Calculated properties

Formula	Space group	System	Functional	Remark	Result
Pd₂LaSb₂	Cmme	substitutional hafnium on the lanthanum site, sublattice concentration 1/6	DFT (r2SCAN)	-	D(E) averaged from about 0.4 eV below to about 0.4 eV above E_F 0.391 states/eV per atom
PtZrHfTe₆	P3m1	neutral zirconium vacancy, supercell size: 36 atoms	DFT (r2SCAN)	-	D(E) averaged from about 0.4 eV below to about 0.4 eV above E_F 0.333 states/eV per atom
ZrPt5As	P4/mmm	-	rVV10	-	D(E) averaged from about 0.4 eV below to about 0.4 eV above E_F 0.432 states/eV per atom
Ga₄Cu₄Ca₃	I4̄2m	substitutional indium on the gallium site, sublattice concentration 1/12	DFT (r2SCAN)	-	D(E) averaged from about 0.4 eV below to about 0.4 eV above E_F 0.436 states/eV per atom
Ag2NiCr2Se6	C2/m	-	DFT-PBEsol	-	D(E) averaged from about 0.4 eV below to about 0.4 eV above E_F 0.435 states/eV per atom; maximum spin magnetic moment on a single atom 2.691 μB
cubic MoBaO₃	-	substitutional hafnium on the molybdenum site, sublattice concentration 1/8	HSEsol	-	D(E) averaged from about 0.4 eV below to about 0.4 eV above E_F 0.234 states/eV per atom
Mo₄W₃HfN₈	Pm	substitutional oxygen on the nitrogen site (site 2 of 8), sublattice concentration 1/16	DFT (r2SCAN)	-	D(E) averaged from about 0.4 eV below to about 0.4 eV above E_F 0.333 states/eV per atom
LaScNi4	F-43m	Zr substituting for Sc, 1 in 4	hybrid DFT (HSE06)	-	D(E) averaged from about 0.4 eV below to about 0.4 eV above E_F 0.424 states/eV per atom
Cu₄CaSi₃	P4/mmm	-	HSE12	-	D(E) averaged from about 0.4 eV below to about 0.4 eV above E_F 0.272 states/eV per atom
ZrHf₇N₈	P1̄	neutral nitrogen vacancy (site 1 of 4), supercell size: 32 atoms	r²SCAN+D3(BJ)-ATM	-	D(E) averaged from about 0.4 eV below to about 0.4 eV above E_F 0.302 states/eV per atom
BiSrAs	Cmcm	neutral arsenic on the bismuth site, supercell size: 30 atoms	hybrid DFT (HSE06)	doubtful: the cells may differ in a second way, such as a distortion that only some of them made, so their differences needn't come from the stated change	D(E) averaged from about 0.4 eV below to about 0.4 eV above E_F 0.295 states/eV per atom
NiCo₂FeB₄	Pm	-	DFT-PBEsol	-	D(E) averaged from about 0.4 eV below to about 0.4 eV above E_F 0.372 states/eV per atom
U₂SbN₂	I4/mmm	neutral nitrogen vacancy, supercell size: 25 atoms	rVV10	-	D(E) averaged from about 0.4 eV below to about 0.4 eV above E_F 1.482 states/eV per atom; DOS spin polarization near E_F 85.75 %; net spin magnetization integrated over the cell 17.98 μB; maximum spin magnetic moment on a single atom 1.426 μB
hexagonal SnNi₃	-	-	r²SCAN+SOC	-	D(E) averaged from about 0.4 eV below to about 0.4 eV above E_F 0.801 states/eV per atom
GaNiZr	P6̄2m	substitutional niobium on the zirconium site, sublattice concentration 1/9	N12	-	D(E) averaged from about 0.4 eV below to about 0.4 eV above E_F 0.542 states/eV per atom
NbTa₁₁	Cmmm	-	HSEsol	-	D(E) averaged from about 0.4 eV below to about 0.4 eV above E_F 1.083 states/eV per atom